Calculated properties

Formula	Space group	Case	Theory	Result	experiment
FeCoSe	P-3m1	-	r2SCAN+D3(BJ)	volumetric mass density 6.642 g/cc; mean nearest-neighbor separation 2.400 Å; a-axis lattice constant 4.016 Å; length of lattice vector c 6.936 Å; average distance from the Co site to its 10 nearest neighbors 2.550 Å	-
TaCu<sub>2</sub>	I4/mmm	-	DFT-r2SCAN	volumetric mass density 12.46 g/cc; mean nearest-neighbor separation 2.565 Å; a-axis lattice constant 2.782 Å; average distance from the Ta site to its 12 nearest neighbors 2.749 Å	-
CuZnS<sub>2</sub>	P3m1	-	DFT-r2SCAN	volumetric mass density 4.349 g/cc; mean nearest-neighbor separation 2.279 Å; a-axis lattice constant 3.700 Å; length of lattice vector c 6.216 Å; average distance from the S site to its 4 nearest neighbors 2.288 Å	-
Y<sub>3</sub>Pd<sub>2</sub>Cd<sub>4</sub>	C2/m	-	DFT-r2SCAN	volumetric mass density 7.493 g/cc; mean nearest-neighbor separation 2.851 Å; a-axis lattice constant 13.64 Å; b 3.994 Å; length of lattice vector c 9.257 Å; angle β between the conventional lattice vectors a and c 125.3 deg	-
ordered Mg<sub>0.5</sub>Zn<sub>0.5</sub>Pd	Pm-3m	-	DFT-r2SCAN	volumetric mass density 8.525 g/cc; mean nearest-neighbor separation 2.641 Å; a-axis lattice constant 6.177 Å	-
Fe<sub>4</sub>Co<sub>6</sub>MnPd<sub>5</sub>	P-1	-	DFT-PBEsol	volumetric mass density 9.848 g/cc; mean nearest-neighbor separation 2.538 Å; a-axis lattice constant 5.185 Å; b 5.185 Å; length of lattice vector c 8.543 Å; average distance from the Mn site to its 12 nearest neighbors 2.609 Å	-
A15 V3Si	Pm-3n	-0.5% uniaxial strain along [110]	DFT-r2SCAN	volumetric mass density 5.857 g/cc; mean nearest-neighbor separation 2.395 Å; minimum distance from Si to its nearest neighbors 2.613 Å; d<sub>max</sub> from Si to its first coordination shell 2.623 Å; mean transverse normal strain 0.219 %	unstrained V3Si (cubic, Pm-3n): density 5.74 g/cm³
Hf4MnCu	P4/mmm	-	DFT-PBEsol	volumetric mass density 13.02 g/cc; mean nearest-neighbor separation 2.758 Å; a-axis lattice constant 3.155 Å; length of lattice vector c 10.67 Å; average distance from the Hf site to its first coordination shell 3.032 Å	-
V<sub>5</sub>Ir<sub>4</sub>Pd	P4/mmm	-	DFT-r2SCAN	volumetric mass density 13.63 g/cc; mean nearest-neighbor separation 2.655 Å; a-axis lattice constant 2.731 Å; length of lattice vector c 18.46 Å; average distance from the V site to its 12 nearest neighbors 2.692 Å	-
CH<sub>4</sub>P<sub>2</sub>Se	P2<sub>1</sub>2<sub>1</sub>2	at 0.5 gigapascals	HSE06+D3	volumetric mass density 2.035 g/cc; mean nearest-neighbor separation 1.506 Å; average distance from the Se site to its first coordination shell 1.786 Å	-
MgY<sub>2</sub>Ag	P2<sub>1</sub>/m	-	DFT-r2SCAN	volumetric mass density 4.932 g/cc; mean nearest-neighbor separation 3.061 Å	-
Nb<sub>3</sub>Ag<sub>4</sub>	I4/mmm	-	DFT-r2SCAN	volumetric mass density 9.543 g/cc; mean nearest-neighbor separation 2.799 Å; a-axis lattice constant 3.401 Å; length of lattice vector c 21.36 Å; average distance from the Ag site to its first coordination shell 2.974 Å	-
CaCu	P6<sub>3</sub>/mmc	-	DFT-PBEsol	volumetric mass density 3.349 g/cc; mean nearest-neighbor separation 2.691 Å; a-axis lattice constant 4.126 Å; length of lattice vector c 13.94 Å; average distance from the Ca site to its 6 nearest neighbors 3.000 Å	CaCu (α, Pnma): density 3.52 g/cm³ (X-ray diffraction)
Ir<sub>5</sub>NiCu<sub>4</sub>	P3m1	-	DFT-PBEsol	volumetric mass density 16.38 g/cc; mean nearest-neighbor separation 2.574 Å; a-axis lattice constant 2.656 Å; length of lattice vector c 21.15 Å; average distance from the Ir site to its 12 nearest neighbors 2.654 Å	-
Bi2SbS	R-3m	-	DFT-r2SCAN	volumetric mass density 8.304 g/cc; mean nearest-neighbor separation 3.035 Å; a-axis lattice constant 4.480 Å; length of lattice vector c 19.74 Å; average distance from the Sb site to its 6 nearest neighbors 3.129 Å	-
SrAuBi	R3m	-	DFT-r2SCAN	volumetric mass density 8.819 g/cc; mean nearest-neighbor separation 2.952 Å; a-axis lattice constant 4.851 Å; length of lattice vector c 27.37 Å; smallest separation between any gold atom and another atom 2.822 Å	-